Calculated properties

Compound & Symmetry & Case & Theory & Remark & Result \\
\hline
InGaZnO$_{4}$ & P2/m & magnesium-hydrogen pair ($\mathrm{Mg_{Zn}}$–$\mathrm{H_{i}}$), ordered rows of Ga and Zn, defect charge +1, C1 point symmetry & r2SCAN & - & bond length r(H–O) in the defect centre 0.970 Å; H···O distance from the defect H atom to the nearest acceptor it points toward 2.087 Å; total spin magnetic moment 0 Bohr magnetons \\
elementary step SiI$_{2}$CH$_{3}$* + * → SiICH$_{3}$* + I* on Mo$_{3}$Si(110) with Si termination & - & - & optB88-vdW//rev-vdW-DF2 & the same calculation in rev-vdW-DF2 missed its lab check & E$_{TS}$ − E$_{IS}$, with the adsorbed reactant as initial state 0.18 eV \\
bare Ru(0001) & - & reaction Ru(cymene)(chd) → C16H21Ru* + H* (by C-H scission; Ru(cymene)(chd) = (1,3-cyclohexadiene)(p-cymene)ruthenium) at a full inhibitor layer of bis(dimethylamino)dimethylsilane (bound by SiMe2(NMe2)2 → SiC6H17N2* + ½ H2; 1.9 per nm²), less one molecule per cell,, 1.57 nm² cell, gas at 10 Pa & transition-state theory on optB88-vdW//r²SCAN+rVV10 & not checked against measurements; from a constrained structure, not a true saddle; the top may be a constrained point on the way into the layer; with estimated vibrations & Arrhenius activation energy for reaction from the adsorbed state (250 °C) 1.30 eV; log10 of the first-order rate constant for reaction of the adsorbed species, in s⁻¹, at 250 °C 0.5; log10 of the reactive sticking probability at 250 °C -4.2 \\
SiO$_{2}$(101) (α-cristobalite, single SiOH: 4.9 nm⁻²) & - & C atom (in a molecule with no bond to the surface; bonded to H, O and C) of intact adsorbed MeCHO, coverage 0.61 × 10¹⁴ cm⁻² & r²SCAN ΔSCF on r²SCAN+rVV10 geometries & its lab check passed, but had no case like this; at best metastable, as a reacted form is lower; less sure, as electrons probably drifted into a level that the hole pulls down & binding energy E$_{b}$ of the carbon 1s level with respect to the vacuum level of the surface without adsorbates (calibrated to one measured line) 294.33 eV \\
the gas-phase reaction IrO3 → IrO2 + O & - & - & a collision-limit estimate on ωB97M-V//PBE0-D3(BJ) with Lindemann falloff & not checked against measurements; spin-contaminated & log10 of an upper bound on the rate constant in s⁻¹ at 300 °C, in 100 Pa of N$_{2}$ -22.1 \\
polar orthorhombic (Pca21) ZrO2 with Ge on 6.25% of the cation sites & - & clamped to the polar phase's (111) plane at -1% biaxial strain, in its own lowest orientation, one quasi-random Zr30Ge2O64 cell & LDA & not checked against measurements & pseudocubic lattice parameter, shortest axis 4.977 Å; intermediate pseudocubic lattice constant 4.991 Å; longest pseudocubic lattice parameter 5.215 Å \\
clean (111) facet of Cu & - & reaction Ru(EtCp)2 → Ru(EtCp)* + EtCp* (Ru(EtCp)2 = bis(ethylcyclopentadienyl)ruthenium) at a full inhibitor layer of 1,3-dimethylimidazol-2-ylidene (bound by IMe → C5H7N2* + ½ H2; 3.4 per nm²), cell footprint 1.48 nm² & rev-vdW-DF2//r²SCAN+rVV10 & not checked against measurements; a surface atom is drawn up, over an unknown barrier; from a constrained structure, not a true saddle & transition-state energy relative to the separated reactants 3.39 eV; activation barrier from the adsorbed state 4.00 eV; TS energy on the inhibited surface relative to that on the uninhibited surface, each at its best site 3.29 eV \\
I adatom on Si-terminated tetragonal MoSi$_{2}$(112) at an initial O coverage of 12.1 nm⁻² & - & 1.24 nm² of surface per periodic cell & r²SCAN+rVV10//rev-vdW-DF2 & the same calculation in rev-vdW-DF2 missed its lab check on clean surfaces; the surface itself rearranges; the layer has a lower arrangement that the search missed; may include a further rebuilding of the surface & adsorption energy (negative values indicate binding) -2.22 eV; change in E$_{ads}$ with respect to the pristine surface (positive = less strongly bound) 0.58 eV \\
a shorted capacitor of polar (Pca21) Hf0.5Zr0.5O2 (001) between Si-ended MoSi2(001) electrodes & - & 8 cation planes thick, ordered alloy, tetragonal MoSi2 strained to fit the film, abrupt single-domain model, polarization counted from cubic fluorite, polarized from bottom to top, with one O vacancy in the outermost layer at the top interface, one per 53 Å², neutral cell, planes counted from the interface that the polarization points away from & r²SCAN+rVV10 & not checked against measurements & layer-resolved density of states at E$_{F}$ for cation layer 7 0.0064 per eV per cation; layer-resolved density of states at E$_{F}$ for cation layer 8 0.064 per eV per cation \\
the reaction BC* → B* + C* on Si-terminated MnP-type RhSi(011) (axes b < a < c) & - & - & RPBE//rev-vdW-DF2 & only an estimate, as no saddle converged & E$_{TS}$ − E$_{IS}$, with the adsorbed reactant as initial state 1.83 eV \\
t-ZrO$_{2}$ (space group P42/nmc) with 6.25% Si on cation sites and 1.56% uncompensated V_O per O site & - & cell and ions relaxed to zero stress, single Zr$_{30}$Si$_{2}$O$_{63}$ SQS cell & r²SCAN+rVV10 & - & effective coordination number of silicon 4.0; average bond distance of Si to its bonded neighbors 1.675 Å; effective coordination number of zirconium 6.4; average bond distance of Zr to its bonded neighbors 2.144 Å; effective coordination number of oxygen 3.0; average bond distance of O to its bonded neighbors 2.081 Å \\
amorphous HfO$_{2}$ surface bearing 6.7 OH groups per nm² & - & methoxo(methyl)bis(methylcyclopentadienyl)hafnium adsorbed on a full inhibitor layer of butylphosphonic acid (bound by BuPO3H2 + OH* → PC4H10O3* + H2O; 3.3 per nm²), supercell area 1.19 nm², p$_{gas}$ = 10 Pa & transition-state theory on optB88-vdW//r²SCAN+rVV10 & not checked against measurements; one patch of a glass that a learned potential made; with estimated vibrations & log10(equilibrium coverage) of the molecularly adsorbed species at 250 °C, as a fraction of sites and with reactions neglected -4.4 \\